Mg2TiRh5B2 (P4/mbm) was studied in DFT (r2SCAN), where its number of 3d electrons per titanium atom in filled states equals 2.7, its centroid of the occupied Ti 3d PDOS (EF = 0) equals -2.63 eV, its number of 4d electrons per rhodium atom in filled states equals 8.4, its centroid of the occupied Rh 4d PDOS (EF = 0) equals -3.04 eV, its number of 2p electrons per boron atom in filled states equals 2.5 and its centroid of the occupied B 2p PDOS (EF = 0) equals -4.65 eV. V12CrSn3 (#47) was studied in DFT (r2SCAN), where its Fermi-level DOS including spin-orbit effects equals 0.84 per eV per atom. Zn7Al5 (#12) was studied in DFT (r2SCAN), where its elastic constant C44 equals 6.9 GPa, its elastic constant C55 equals 16.2 GPa, its elastic constant C66 equals 14.5 GPa, its elastic constant C15 equals 6.6 GPa, its elastic constant C25 equals -0.5 GPa and its elastic constant C35 equals 12.4 GPa. Within DFT (r2SCAN), La3Pt4Al2 (#12) is found to have a spectral extent of optical hyperbolicity of 0.00 eV and a mean ε2 over 800–2500 nm (interband only, no Drude term) of 39. hexagonal rubidium nickel fluoride was studied in r2SCAN+U, where its compression modulus equals 68 GPa. Am3TaO7 (#63) was studied in DFT (r2SCAN), where its mean Bader effective charge QB of Am equals 2.08 e, its mean Bader effective charge QB of Ta equals 3.02 e and its mean Bader effective charge QB of O equals -1.32 e. Within DFT (r2SCAN), MgRh3B2 (#191) is found to have a real permittivity ε′ at 633 nm of -0.77 and an imaginary part of the relative permittivity at 633 nm of 20. Ti5InGa2 (I4/mcm) was studied in DFT (r2SCAN), where its ħω_p equals 1.86 eV, its r.m.s. Fermi speed equals 2.13 ×10⁵ m/s, its interconnect figure of merit ρλ equals 32.2 ×10⁻¹⁶ Ω m², its smallest principal plasma frequency equals 1.80 eV, its ħω_p (max) equals 1.90 eV and its resistivity × MFP along the best axis equals 31.7 ×10⁻¹⁶ Ω m².